formula, symmetry, method, calculated electronic band gap [eV], lab value
magnesium aluminate (MgAl2O4), "R-3m, rhombohedral", DFT-HSE06, 4.24, -
GaAlGeSiSe2, "R-3m, rhombohedral", DFT-HSE06, 0.91, -
Cs3SnF5, "Ibam, orthorhombic", DFT-HSE06, 3.05, -
Ir4Si3As2Te3, Pc, DD-r²SCANH with spin-orbit coupling, 0.98, -
Zn7Mo16TcO56, "P1, triclinic", DFT-HSE06, 1.22, -
Cs2AuTl2In4, "I4/mmm, tetragonal", DFT-PBEsol, 0.00, -
AgScTe2, "P3m1, trigonal", HSE06 with spin-orbit coupling, 0.93, -
Sr3Sn4Se, "I4/mcm, tetragonal", r²SCAN+rVV10, 0.00, -
Zn2Sn3Ta2O13, "P-1, triclinic", DFT-r2SCAN, 2.62, -
PbCu2SiS4, P3121, an optimally tuned hybrid with spin-orbit coupling, 1.75, "PbCu2SiS4 (α, trigonal): band gap = 1.69 eV"
GeW18S35, "P3m1, trigonal", vdW-DF3-opt2, 0.11, -
AgCuBeSiTe4, "Pc, monoclinic", HSE06+D3, 1.70, -